crystal; symmetry; system; functional; result
SrN4; Pnma; -; r2SCAN; net magnetic moment 0.0 μB per atom
ZrTi2Nb4In; P4/mmm; -; r2SCAN; bulk modulus 128 GPa
RhSbSe; Pbca; wavelength: 980, thickness: 1000, diameter: 20, bias: 1, gap: HSE06, bands: hse06; a photodiode's simulation (drift-diffusion, with HSE06's gap and carriers and r2SCAN's spectrum); "quantum efficiency at 980 nm 0.00 %; bandwidth-efficiency product 0.00 GHz"
KAu3SnSi2Te6; R3; -; r2SCAN+rVV10; "shear modulus 6 GPa; Young's modulus 16 GPa"
ZnPdO3; C2/m; -; r2SCAN+rVV10; formation energy -0.9 eV per atom
alpha-hafnium; -; -; the Boltzmann equation for a metal (r2SCAN, scaled by Ziman's formula, with PBEsol's spin-orbit correction); phonon-limited resistivity at 77 K by Ziman's formula in r2SCAN, with any correction for spin-orbit coupling 6.26 μΩ cm
Mg6Si4C4O7; P-3m1; -; r2SCAN; net magnetic moment 0.0 μB per atom
Rb3ReO5; P21/c; -; r2SCAN; bulk modulus 25 GPa